Compound	System	Functional	Remark	Energetically favored charge state with the Fermi level at the top of the valence band of amorphous InGaZnO4 [e]	Equilibrium charge state at E_F = E_C in a-InGaZnO4 [e]
N on O's site with added F near the interface of amorphous SiO2 on amorphous InGaZnO4 (model 2)	1.5 Å into the amorphous InGaZnO4 from interface 1	r²SCAN	one site in one model; shallow levels aren't counted; the defect moves or rebonds away from this site; includes a wider rearrangement of the stack; a more oxidized form may be more stable; its depth differs with its charge	4	-1